[DFT (r2SCAN)] tetragonal Ba2MnFeO6 [P4/mmm]: average volume per atom = 12.1 A^3/atom
[DFT (r2SCAN)] tetragonal Ti4TaN5 [I4/mmm]: average volume per atom = 9.8 A^3/atom
[r²SCANh] tetragonal Sr2CuReO6 [I4/m]: calculated direct gap E_g^dir = 0.88 eV, crystallographic density D_x = 6.91 g/cm³
[DFT-PBEsol] cubic SmAg4In [F-43m], compare: mixture (remark: 4f levels left out): V_PBEsol = 19.70 A^3/atom, E_f (PBEsol) = -0.277 eV/atom